Simulation summary

When NiW2Se4Cl2 (P-3m1) is calculated with r²SCAN+rVV10, the bulk modulus is 45 GPa.
We ran strained cells' stresses (r²SCAN+rVV10) on AuAlSiTe4 (I-4) (temperature: 600, bands: hse06, carriers: holes, doping: 19) and found that its longitudinal modulus, as AMSET was given it is 70 GPa.
Experimentally, Al5SiO9.5 (alloy, mullite, Pbam) has a density of 3.11 g/cm³ (single crystal, 298 K). We ran DFT-r2SCAN on Al10Si2O19 (Pm) and found that its density is 3.02 g/cm³, its energy above competing phases is 75 meV/atom and its cohesive energy is 6.38 eV/atom.
We ran DFT-r2SCAN on La3Pd8Sb4 (Fm-3m) and found that its bulk modulus is 109 GPa.
We ran DFT-HSE06 on Mg2HgTe3 (P3m1) (carriers: both) and found that its complexity factor of the holes in HSE06 is 2.5, its assured complexity factor of the holes in HSE06 is 2.5, its least vertical distance from the holes' band to the next, near its edge, in HSE06 is 0.17 eV and its mean mass of the heavier carrier in HSE06 is 0.30 mₑ.
We ran rev-vdW-DF2 on Po2Te (P-3m1) and found that its net moment is 0.00 μB/atom.
When SiS2F12 (R-3) is calculated with HSE06+D3, the energy of formation is -2.24 eV/atom.
When Pt10Zn7Ga3 (Pmm2) is calculated with DFT-r2SCAN, the net moment is 0.00 μB/atom.
We ran r²SCAN+U on MoO(OH) (Pmn21) and found that its energy of formation is -1.66 eV/atom.
When Gd8Sc8W7TeO48 (P1) is calculated with DFT-r2SCAN (remark: the magnetic order is undecided), the largest atomic moment is 6.87 μB, the magnetisation is 0.00 T and the lead of parallel spins over the best other order is 0.0 meV per magnetic atom.
We ran DFT-r2SCAN on alpha'-Sr2SiO4 (Pnma) and found that its volume is 13.9 Å³/atom.
When TiTa7 (R-3m) is calculated with DFT-r2SCAN, the volume is 17.9 Å³/atom.
We ran DFT-r2SCAN on the (121) face of SrRhO3 (Pnma) and found that its surface energy is 1.27 J/m2.
We ran DFT-r2SCAN on ordered BeGe0.5Si0.5N2 (P21) and found that its density is 4.14 g/cm³, its energy above competing phases is 6 meV/atom and its cohesive energy is 5.49 eV/atom.
We ran DFT-r2SCAN on AlTiNbO6 (P42nm) and found that its volume is 10.3 Å³/atom.
When CaIn2O (P4/nmm) (no spin) is calculated with DFT-r2SCAN, the volume is 20.4 Å³/atom.
When CaAl3 (R-3m) is calculated with DFT-r2SCAN, the ratio of the second-greatest to the greatest of the three principal plasma energies is 1, the share of sunlight that a flat surface absorbs is 29 %, the transmittance of daylight through a film 10 nm thick is 18 %, the plasmonic quality −ε1/ε2 at 350 nm is 1.05, the reflectance at 350 nm is 71 % and the contrast of the reflectance between polarisations at 350 nm is 8 points.
We ran DFT-r2SCAN on the (230) face of LiCu2VO4 (Pmn21) and found that its surface energy is 0.48 J/m2.
When α-Si3N4 (P31c) is calculated with DFT-r2SCAN, the net moment is 0.00 μB/atom.
We ran r²SCAN+U on Ca2FeOsO6 (Pna21) and found that its bulk modulus is 174 GPa.
When the (10-12) face of Ir3Sn2Bi (P-62m) is calculated with DFT-r2SCAN, the surface energy is 1.33 J/m2.
When the (311) face of Mg8Ni3Mn2O13 (Cm) is calculated with r²SCAN+U, the surface energy is 1.02 J/m2.
We ran DFT-r2SCAN on the (001) surface of Cs2Li2HfO4 (P42/mcm) and found that its surface energy is 0.06 J/m2.
When ZnPt3O4 (P2/m) is calculated with DFT-r2SCAN, the phonon-limited resistivity at 300 K along the best direction in r2SCAN is 5.64 μΩ cm, the ratio of the highest to the lowest resistivity by direction in r2SCAN is 11.43, the phonon-limited resistivity at 77 K by Ziman's formula in r2SCAN is 1.67 μΩ cm, the rise of the phonon-limited resistivity with temperature at 300 K in r2SCAN is 0.367 % per K, the Drude lifetime of the electrons at 300 K in r2SCAN is 31.8 fs and the plasma energy in r2SCAN is 4.31 eV.